Calculations on ordered Ge$_{0.5}$Si$_{0.5}$O$_2$ (#5) (-3.6% biaxial strain parallel to (001), zero out-of-plane strain) with PBE yield an electron effective mass m* of 0.58 m0.
With PBEsol, we obtain for La$_4$Y$_2$O$_9$ (#12) (-0.75% (001) biaxial strain) an electron effective mass m* of 1.20 m0.
Calculations on Rb2N2O3Se2S (Pm) (+0.8% biaxial strain in the (001) plane) with PBEsol (remark: doubtful) yield an electron effective mass m* of 1.26 m0.
With r2SCAN+D3(BJ), we obtain for SnZnO$_2$ (#99) an electron effective mass m* of 0.53 m0.
With PBEsol, we obtain for Mg$_2$ZnO$_3$ (#164) (+1% uniaxial strain parallel to [0001]) an electron effective mass m* of 0.29 m0.
With PBEsol, we obtain for TiPb2O6 (C222) (remark: doubtful) an electron effective mass m* of 1.74 m0.
With vdW-DF-C09, we obtain for a nanosheet of ZrSSe (-1.6% equibiaxial in-plane strain) an electron effective mass m* of 0.35 m0.
With PBE, we obtain for tin disulfide (#227) (-1.6% uniaxial strain parallel to [111]) an electron effective mass m* of 0.40 m0.
Calculations on ordered Sn$_{0.5}$Ge$_{0.5}$O (#129) with r2SCAN+rVV10 yield an electron effective mass m* of 0.26 m0.
Calculations on Pb2F2ClBr (P4mm) (-3% uniaxial strain along [100]) with r2SCAN yield an electron effective mass m* of 0.47 m0.
Calculations on Zn$_4$GeSiO$_8$ (#82) with PBEsol yield an electron effective mass m* of 0.29 m0.
Calculations on InAl$_4$BN$_6$ (#156) with PBEsol yield an electron effective mass m* of 0.46 m0.
With PBE, we obtain for silver thiophosphate (#121) an electron effective mass m* of 0.19 m0.
Calculations on fluorite hafnia with r2SCAN yield an electron effective mass m* of 0.85 m0.
Calculations on PbLa2ZrO6 (I-42m) with PBE (remark: doubtful) yield an electron effective mass m* of 1.77 m0.
With LDA, we obtain for In$_4$GaBP$_6$ (#8) (remark: doubtful) an electron effective mass m* of 0.14 m0.
Calculations on ordered Si$_{0.5}$Ge$_{0.5}$ (#12) (+1.5% biaxial strain parallel to (100), zero out-of-plane strain) with PBEsol (remark: doubtful) yield an electron effective mass m* of 0.10 m0.
With rev-vdW-DF2, we obtain for BaGeF$_2$I$_2$ (#166) an electron effective mass m* of 0.52 m0.
Calculations on Zn$_4$S$_3$O (#8) (+2.4% (010) biaxial strain) with PBE+D3(BJ) yield an electron effective mass m* of 0.15 m0.
With PBE, we obtain for Mg$_4$SnSiO$_8$ (#216) (+3% (001) biaxial strain) an electron effective mass m* of 0.31 m0.
With r2SCAN+D3(BJ), we obtain for wurtzite aluminum nitride an electron effective mass m* of 0.31 m0.
Calculations on wurtzite cadmium sulphide with WC yield an electron effective mass m* of 0.12 m0. When CdS (P63mc) is measured, the electron mass is 0.21 m_e (hexagonal).
With r2SCAN, we obtain for Hf$_3$GeO$_8$ (#25) an electron effective mass m* of 0.48 m0.
With r2SCAN, we obtain for Sn$_2$HfGeAs$_4$ (#8) an electron effective mass m* of 0.65 m0.
With PBEsol, we obtain for Al$_3$As$_2$Sb (#119) (remark: doubtful) an electron effective mass m* of 0.33 m0.
Calculations on cesium manganese iodide (#194) with PBEsol yield an electron effective mass m* of 1.12 m0.
With optB88-vdW, we obtain for GaAl$_2$N$_3$ (#156) (+1% (0001) biaxial strain) an electron effective mass m* of 0.28 m0.
Calculations on defect chalcopyrite CdAl$_2$Te$_4$ (-3% (001) biaxial strain) with LDA yield an electron effective mass m* of 0.29 m0.
Calculations on ZrSi$_2$O$_6$ (#21) (+2.4% biaxial strain parallel to (001), zero out-of-plane strain) with PBEsol yield an electron effective mass m* of 0.71 m0.
Calculations on YScInN3 (C2/m) (at 12 GPa) with WC yield an electron effective mass m* of 0.38 m0.
With r2SCAN, we obtain for ScGaAl$_2$O$_6$ (#146) an electron effective mass m* of 0.49 m0.
With PBEsol, we obtain for HfSiC$_2$ (#160) (-3% (0001) biaxial strain) an electron effective mass m* of 0.86 m0.